DFT results

| Compound | Symmetry | Theory | Remark | Result |
|---|---|---|---|---|
| Sr2Mg2Mn2Sn3 | I4mm | r²SCAN | - | ΔHf -0.43 eV per atom |
| Ba2RhCuAs2 | Pmmn | r²SCAN | - | calculated density 6.49 g/cm3; E_coh 4.08 eV per atom; DOS(EF) 0.54 per eV per atom |
| La2Hf4O11 | R-3c | r2SCANh | - | computed minimum direct band gap 4.45 eV; computed SOC-corrected band gap 4.36 eV; calculated density 8.83 g/cm3; ΔE vs. competing phases 68 meV/atom |
| Tl3TiTe5 | P63/mcm | r2SCAN+rVV10 | - | ΔHf -0.40 eV per atom |
| TiTc2 | I4/mmm | r²SCAN | - | calculated density 9.23 g/cm3; ΔE vs. competing phases 18 meV/atom; E_coh 6.14 eV per atom; DOS(EF) 0.60 per eV per atom |
| TiPtBe2 | Fm-3m | r²SCAN | - | ΔHf -0.61 eV per atom |
| NaLaS2 | R-3m | HSEsol | - | cell volume per atom 24.9 Å^3/atom |
| BaAgZnSb2 | P4/nmm | r²SCAN | - | net magnetization 0.00 Bohr magnetons per atom |
| hexagonal perovskite RbNiCl3 | - | HSE06 | - | computed minimum direct band gap 4.43 eV |
| Au4Zn | Imma | r²SCAN | - | cell volume per atom 21.7 Å^3/atom |
| Na3BS3 | R-3c | PBE | - | net magnetization 0.00 Bohr magnetons per atom |
| KNi6BiTe | P4mm | a learned potential, which relaxed it where DFT didn't | - | equilibrium volume predicted by a machine-learned interatomic potential 17.48 Å^3/atom; formation energy (MLIP relaxation, no DFT) -0.110 eV per atom; energy above hull after MLIP-only relaxation 124 meV/atom |
| Sr2RhO4 | I4/mmm | r²SCAN | the magnetic order is undecided | net magnetization 0.16 Bohr magnetons per atom |
| Mn2NbO3F3 | P21 | r2SCAN+U | - | ΔHf -2.86 eV per atom |
| Fe7Co | Im-3m | r²SCAN | - | largest atomic magnetic moment 2.82 μB; μ_0M_s 2.55 T; absolute value of the spin polarization at EF 64 % |
| LaPd2Si | Pnma | r²SCAN | - | calculated density 8.21 g/cm3; ΔE vs. competing phases 17 meV/atom; E_coh 5.14 eV per atom; DOS(EF) 0.39 per eV per atom |